DFT results

r²SCAN predicts that orthorhombic Rh$_3$Si$_4$ (2 1 1) (#62) has a specific surface energy of 1.71 J/m².

r2SCAN+U gives triclinic MnW$_7$P$_{16}$O$_{56}$ (#2) an incompressibility of 57 GPa.

r²SCAN gives tetragonal Fe$_3$Zr (#115) an incompressibility of 145 GPa.

r²SCAN predicts that tetragonal MgPuSb$_2$ (#129) has a formation energy per atom of -0.70 eV atom⁻¹.